DFT results

Ti3NbMn8 (P3m1, #156); r2SCAN; energy above hull 1 meV/atom
ScNbO4 (Pnc2, #30), Ti_Nb, in the growth that favours it most; r2SCAN with HSE06 band edges; formation energy with Fermi level in mid gap 0.36 eV
BaPt2Au4 (I4/mmm); r2SCAN; field gradient Vzz (Au) 22.6 ×10²¹ V/m²; field gradient's asymmetry (Au) 0.98; quadrupole coupling size (Au) 299 MHz; highest NQR line (Au) 172 MHz
In3PO4 (P6_3, #173), N_O, site 2b at 1/3 2/3 0.19, in the growth that favours it most; r2SCAN with HSE06 band edges; formation energy with Fermi level in mid gap 0.75 eV
ScVSb (Pnma, #62); r2SCAN + spin-orbit coupling; orbital moments (spins along c, V) -0.019 μB
Ba3CaIr2O9 (C2/c); r2SCAN; quadrupole coupling size (Ir) 414 MHz; highest NQR line (Ir) 207 MHz
ZrNb3Co8 (P3m1, #156); r2SCAN + spin-orbit coupling; orbital moments (spins along c, Zr) -0.024 μB; orbital moments (spins along a, Zr) -0.027 μB
Ba5Pd2Au (I4/mcm, #140); r2SCAN; field gradient Vzz (Au) -16.2 ×10²¹ V/m²; field gradient's asymmetry (Au) 0.00
diamond cubic Si (Fd-3m, #227), Sn_Si–Ga_Si; HSE06 (remark: at or just beyond a band edge in HSE06); transition level above valence band (+1/0) -0.08 eV
TlFe2AuI8 (C2/m, #12); r2SCAN+U+rVV10; field gradient Vzz (Au) -13.3 ×10²¹ V/m²; field gradient's asymmetry (Au) 0.54
Ni2RhPt3 (P4/mmm, #123); r2SCAN + spin-orbit coupling; orbital moments (spins along c, Ni) 0.056 μB; orbital moments (spins along c, Rh) 0.060 μB; orbital moments (spins along [110], Ni) 0.020 μB; orbital moments (spins along [110], Rh) 0.039 μB
Sr2IrInC (P4/mmm), 193Ir Mössbauer spectrum; r2SCAN; quadrupole splitting (Ir) -11.99 mm/s; field gradient Vzz (Ir) -77.7 ×10²¹ V/m²; field gradient's asymmetry (Ir) 0.00
Mn2Ru3Ga (Cmmm, #65); r2SCAN + spin-orbit coupling; magnetic anisotropy constant 0.19 MJ/m³; magnetic anisotropy energy 0.048 meV per magnetic atom
Bi(0001)/Sr-terminated SrVO3(001) (cubic perovskite type) interface; r2SCAN+rVV10; spacing 3.37 Å
MgNi2O4 (C2/m, #12); r2SCAN+U; nearest neighbours (Ni–O) 1.87 Å; nearest neighbours (Mg–O) 1.94 Å
amorphous TiO2, interstitial Pt, mean over sites; HSE06 (remark: this method missed its lab check; a learned potential made the glass); vertical level above valence band (charge 0 to +1) 1.44 eV; vertical level below conduction band (charge 0 to +1) 2.80 eV
CaHgSiO4·H2O (Cc, #9); r2SCAN; quadrupole coupling size (Hg) 486 MHz; highest NQR line (Hg) 246 MHz
RbZnNpTe3 (Cmcm, #63); r2SCAN+rVV10; calculated band gap with spin-orbit coupling 0.62 eV
HgInAlTe2Se2 (P1); r2SCAN+rVV10; field gradient Vzz (Hg) 7.05 ×10²¹ V/m²; field gradient's asymmetry (Hg) 0.40; quadrupole coupling size (Hg) 66.0 MHz; highest NQR line (Hg) 33.9 MHz
MnSiS4 (C2/m, #12); r2SCAN + spin-orbit coupling; orbital moments (spins along b, Mn) 0.005 μB; orbital moments (spins along [0.30 0 1], Mn) 0.004 μB
NaPaI4 (C2/m, #12); r2SCAN+rVV10 shifted to the HSE06 gap; direct absorption at 589 nm 4.9 per μm
P2Te2O9 (Cc), C on O's site, site 4a at 0.07 0.09 0.17; r2SCAN with HSE06 band edges (remark: further charges may be stable); transition level above valence band (+4/+3) 1.59 eV; transition level below conduction band (+4/+3) 3.48 eV; transition level above valence band (+3/+2) 1.67 eV; transition level below conduction band (+3/+2) 3.40 eV; transition level above valence band (+2/0) 2.47 eV; transition level below conduction band (+2/0) 2.60 eV
Y6NiIr (Pmc2_1, #26); r2SCAN; field gradient Vzz (Ir) 27.6 ×10²¹ V/m²; field gradient's asymmetry (Ir) 0.64; quadrupole coupling size (Ir) 545 MHz; highest NQR line (Ir) 291 MHz
RbKOsCl6 (P312, #149); r2SCAN+rVV10; field gradient Vzz (Os) -35.7 ×10²¹ V/m²; field gradient's asymmetry (Os) 0.89; quadrupole coupling size (Os) 742 MHz; highest NQR line (Os) 417 MHz
ilmenite-type CaSnO3, Cr_Sn, in the growth that favours it most; r2SCAN with HSE06 band edges; formation energy with Fermi level in mid gap 1.01 eV
YMg2Ir (Cmcm, #63), 193Ir Mössbauer effect; r2SCAN; quadrupole splitting (Ir) 2.56 mm/s; field gradient Vzz (Ir) 15.0 ×10²¹ V/m²; field gradient's asymmetry (Ir) 0.82
La2O2(CO3) (C2/c, #15), at 300 K; r2SCAN; lattice thermal conductivity (a) 2.7 W/(m K); lattice thermal conductivity (b) 2.7 W/(m K); lattice thermal conductivity (c) 2.8 W/(m K)
V5Ru2Rh (I4/mmm, #139); r2SCAN; spin wave stiffness 1300 meV Å²; exchange stiffness 9.2 pJ/m
Mn2Fe (I4/mmm, #139); r2SCAN (remark: elastically unstable); elastic constant (C66) -26.8 GPa
Au(111)/SiO2(111) (α-cristobalite structure) interface; r2SCAN+rVV10; spacing 2.82 Å
Sr3Au2In9 (Immm), 197Au Mössbauer spectrum; r2SCAN; quadrupole splitting (Au) -0.54 mm/s; field gradient Vzz (Au) -5.03 ×10²¹ V/m²; field gradient's asymmetry (Au) 0.26
Y2MgAu2 (P4/mbm, #127); r2SCAN; field gradient Vzz (Au) 20.5 ×10²¹ V/m²; field gradient's asymmetry (Au) 0.14; quadrupole coupling size (Au) 271 MHz; highest NQR line (Au) 136 MHz